When Rb<sub>3</sub>Mn<sub>2</sub>Cl<sub>2</sub>F<sub>5</sub> [I4/mmm, #139] is calculated with r²SCAN+U, the Mn–F nearest-neighbor distance is 2.08 angstrom, the Mn–Cl nearest-neighbor distance is 2.53 angstrom and the Rb–F nearest-neighbor distance is 2.99 angstrom.
When CaNiAs [P-6m2, #187] is calculated with r2SCAN, the Ni–As nearest-neighbor distance is 2.30 angstrom and the Ca–Ni nearest-neighbor distance is 3.12 angstrom.
When AcPdTaO<sub>6</sub> [P-31c, #163] is calculated with r2SCAN, the Ta–O nearest-neighbor distance is 1.99 angstrom, the Pd–O nearest-neighbor distance is 2.01 angstrom and the Ac–O nearest-neighbor distance is 2.53 angstrom.
When Sc<sub>3</sub>Zn<sub>2</sub>Sn [Cmmm, #65] is calculated with r2SCAN, the Sc–Zn nearest-neighbor distance is 2.82 angstrom and the Sc–Sn nearest-neighbor distance is 2.95 angstrom.
When La<sub>4</sub>Sb<sub>3</sub>Te [I4/mmm, #139] is calculated with r²SCAN+rVV10, the La–Sb nearest-neighbor distance is 3.21 angstrom and the La–Te nearest-neighbor distance is 3.26 angstrom.
When Ba2RhIr3Sb4 [P-4m2] is calculated with r2SCAN, the Ir–Sb nearest-neighbor distance is 2.66 angstrom, the Rh–Sb nearest-neighbor distance is 2.69 angstrom and the Ba–Sb nearest-neighbor distance is 3.53 angstrom.
We ran r2SCAN on Ca<sub>2</sub>ZnPtO<sub>6</sub> [P2<sub>1</sub>/c, #14] and found that its Pt–O nearest-neighbor distance is 1.96 angstrom, its Zn–O nearest-neighbor distance is 2.03 angstrom and its Ca–O nearest-neighbor distance is 2.30 angstrom.
We ran r2SCAN on AuSbS [P213] and found that its Sb–S nearest-neighbor distance is 2.45 angstrom and its Au–S nearest-neighbor distance is 2.73 angstrom.
When C<sub>28</sub>H<sub>16</sub>N<sub>10</sub>NiS<sub>4</sub> [I-4, #82] is calculated with r²SCAN+rVV10, the C–H nearest-neighbor distance is 1.08 angstrom, the N–N nearest-neighbor distance is 1.30 angstrom, the C–N nearest-neighbor distance is 1.32 angstrom, the C–C nearest-neighbor distance is 1.38 angstrom, the C–S nearest-neighbor distance is 1.74 angstrom and the Ni–N nearest-neighbor distance is 2.04 angstrom.
When Y7Rh2S2 [Imm2] is calculated with r2SCAN, the Y–Rh nearest-neighbor distance is 2.78 angstrom and the Y–S nearest-neighbor distance is 2.89 angstrom.
When C10H14S2 [C2/c] is calculated with r²SCAN+rVV10, the C–H nearest-neighbor distance is 1.08 angstrom, the C–C nearest-neighbor distance is 1.39 angstrom and the C–S nearest-neighbor distance is 1.80 angstrom.
We ran r²SCAN+rVV10 on C<sub>9</sub>H<sub>8</sub>N<sub>2</sub>O [P2<sub>1</sub>, #4] and found that its C–H nearest-neighbor distance is 1.08 angstrom, its C–O nearest-neighbor distance is 1.23 angstrom, its C–N nearest-neighbor distance is 1.33 angstrom and its C–C nearest-neighbor distance is 1.36 angstrom.
We ran r2SCAN on BaGa<sub>3</sub>Al [I4mm, #107] and found that its Ga–Al nearest-neighbor distance is 2.64 angstrom and its Ba–Ga nearest-neighbor distance is 3.49 angstrom.
When Ti<sub>3</sub>TaMn<sub>2</sub> [P4/mmm, #123] is calculated with r2SCAN, the Ti–Mn nearest-neighbor distance is 2.55 angstrom and the Ti–Ta nearest-neighbor distance is 2.91 angstrom.
When Mg<sub>11</sub>Cu<sub>4</sub>In<sub>9</sub> [Cmmm, #65] is calculated with r2SCAN, the Mg–Cu nearest-neighbor distance is 2.70 angstrom, the Cu–In nearest-neighbor distance is 2.80 angstrom and the Mg–In nearest-neighbor distance is 2.96 angstrom.
We ran r2SCAN on Pt<sub>6</sub>Bi<sub>2</sub>As [C2/m, #12] and found that its Pt–As nearest-neighbor distance is 2.48 angstrom and its Pt–Bi nearest-neighbor distance is 2.95 angstrom.